Computed values

Compound	Case	Method	Remark	ΔE‡ relative to the separated reactants [eV]	Activation energy from the adsorbed state [eV]
pristine W(110)	reaction Mo(MeCp)(CO)2(NO) → O* + C8H7MoNO2* (Mo(MeCp)(CO)2(NO) = dicarbonyl(methylcyclopentadienyl)(nitrosyl)molybdenum) at a full inhibitor layer of acetic acid (bound by AcOH → C2H3O2* + ½ H2; 7.4 per nm²), less one molecule per cell,, 1.48 nm² of surface per supercell	optB88-vdW//r2SCAN+rVV10	not checked against measurements	1.05	1.67